| compound | symmetry | theory | remark | calculated band gap [eV] | lab value |
|---|---|---|---|---|---|
| Sr2Rh2Cu | Immm | DFT (r2SCAN) | - | 0.00 | - |
| zircon-type NdCrO4 | - | hybrid DFT (HSE06) | 4f levels left out | 2.26 | - |
| TiNb4S8 | P6_3/mmc | DFT (r2SCAN) | - | 0.00 | - |
| Ag16Al15SbSe8S24 | P1 | hybrid DFT (HSE06) | - | 2.30 | - |
| Sc4NiCu | F-43m | DFT (r2SCAN) | - | 0.00 | - |
| Y16Zr15SnO56 | R-3m | hybrid DFT (HSE06) | - | 4.48 | - |
| Ca4TiN4 | P-1 | hybrid DFT (HSE06) | - | 2.51 | - |
| chalcopyrite-type ZnSnSb2 | - | HSEsol | - | 0.59 | band gap 0.4 eV (chalcopyrite, 298 K) |
| Mg2CdTe3 | Cc | DFT (r2SCAN) | - | 2.39 | - |
| HgCdTeS | I2_12_12_1 | hybrid DFT (HSE06) | - | 0.84 | - |
| Ca3Rh2P2 | Pbcm | hybrid DFT (HSE06) | - | 0.00 | - |
| Pb5Bi2S8 | Cmcm | G0W0 with spin-orbit coupling | - | 0.54 | - |
| La2WO4(TeO3)2 | C2/c | r²SCAN+rVV10 | - | 3.83 | - |
| Ge3TeSe2 | P3m1 | vdW-DF3-opt2 | - | 0.50 | - |
| ZrTa2C3 | Immm | DFT (r2SCAN) | - | 0.00 | - |
| Li2TcF6 | P-31m | hybrid DFT (HSE06) | - | 4.48 | - |
| HgSnS3 | P2_1/m | hybrid DFT (HSE06) | - | 1.21 | - |
| Tl2ThTe3 | C2/m | hybrid DFT (HSE06) | - | 1.75 | - |
| AgCd2AlO4 | Pmn2_1 | DD-RSH-CAM with spin-orbit coupling | - | 2.80 | - |
| PtBiSb | P2_13 | HSE06 with spin-orbit coupling | - | 0.00 | - |
| Ag2MgGeTe4 | I-42m | r²SCAN+rVV10 | - | 0.33 | - |
| Y2(CN2)3 | C2/m | r²SCANh | - | 3.47 | - |
| Th2Al3Si4 | Cmce | DFT (r2SCAN) | - | 0.00 | - |
| ilmenite-type ZnTiO3 | R-3 | hybrid DFT (HSE06) | - | 4.86 | band gap 3.06 eV |
| CoTe7S7O29(SO3) | P1 | r²SCANh | - | 1.45 | - |
| ZnSn(BO3)2 | R-3 | hybrid DFT (HSE06) | - | 5.13 | - |
| Ag2HgSnTe2S2 | C2 | r²SCAN+rVV10 | - | 0.22 | - |
| YSc15Mo8O48 | Fmm2 | r²SCANh | - | 2.93 | - |
| Gd2NCl2 | P-3m1 | hybrid DFT (HSE06) | - | 0.00 | - |
| Mg15BeB144N16 | R3m | hybrid DFT (HSE06) | - | 2.29 | - |
| Ca8La8Fe8Sn7RuO48 | P1 | r²SCAN+U | - | 0.70 | - |
| PbHg2I6 | C2/c | G0W0 with spin-orbit coupling | - | 2.73 | - |